First-principles data

O-substituted TiN(100) (1.4 O per nm² on N sites), initially bare, recoil ejection of Ti from the surface, Ti kicked along the outward surface normal, bonded by 4 Ti-N and 1 Ti-O bonds, 0.20 Å beneath the topmost atom, 0.71 nm² supercell, T = 0 K by r2SCAN molecular dynamics (remark: not checked against measurements; the free atom's calculated spin isn't the real one's) => outward kinetic energy left to the Ti once it has escaped (estimated after a recoil of 8.854 eV) 0.31 eV, outward kinetic energy left to the Ti once it has escaped (estimated after a recoil of 12.6 eV) 3.96 eV